Simulation summary

| Formula | Symmetry | Functional | Remark | Result |
|---|---|---|---|---|
| NaHf2Ta2Al13Si | P4/nmm | r²SCAN | - | flatness of the equilibrium shape 6.09; mean surface energy of the equilibrium shape 0.59 J/m²; formation energy of a 5 nm particle -0.221 eV per atom |
| cubic Tl2SiF6 (thallium hexafluorosilicate) | #225 | r²SCAN | - | flatness of the equilibrium shape 1; elongation of the equilibrium shape 1; formation energy of a 5 nm particle -2.855 eV per atom |
| Pb2Sc14N10S3 | P-6m2 | r²SCAN | - | flatness of the equilibrium shape 4.42; share of the equilibrium shape on its main form of face 71 %; mean surface energy of the equilibrium shape 0.61 J/m²; formation energy of a 5 nm particle -1.839 eV per atom; sphericity of the equilibrium shape 0.63 |
| KNi4Sc16Ge4Te16 | P-6m2 | r2SCAN+rVV10 | - | flatness of the equilibrium shape 4.96; formation energy of a 5 nm particle -1.114 eV per atom |
| Ta32Se5S8 | C2/m | r2SCAN+rVV10 | - | flatness of the equilibrium shape 5.28; mean surface energy of the equilibrium shape 0.76 J/m² |
| Cu2Si2O5 | C2 | r2SCAN+U+rVV10 | with most of the surface rearranged | flatness of the equilibrium shape 1.16; share of the equilibrium shape on its main form of face 42 %; mean surface energy of the equilibrium shape 0.51 J/m²; formation energy of a 5 nm particle -2.099 eV per atom |
| trigonal Bi8 Ca1 K3 Ni6 Sc6 Se3 Y3 | #156 | r2SCAN+rVV10 | - | flatness of the equilibrium shape 4.84; share of the equilibrium shape on its main form of face 72 %; mean surface energy of the equilibrium shape 0.42 J/m²; formation energy of a 5 nm particle -0.846 eV per atom; sphericity of the equilibrium shape 0.62 |
| RbTa16Si4Te16 | P4/m | r2SCAN+rVV10 | - | flatness of the equilibrium shape 1; elongation of the equilibrium shape 9.95; formation energy of a 5 nm particle -0.538 eV per atom |